Computed values

Calculations on Ca1 Cu10 Y1 [Pmmm] with r2SCAN yield an interband imaginary permittivity ε″ at 3 eV of 8.0 and an interband imaginary permittivity ε″ at 5 eV of 5.5. Calculations on Mg4 Ni1 Rh1 [P4/mmm] with r2SCAN yield a real part of the dielectric function at 633 nm of -4.7 and an imaginary part of the dielectric function at 633 nm of 12.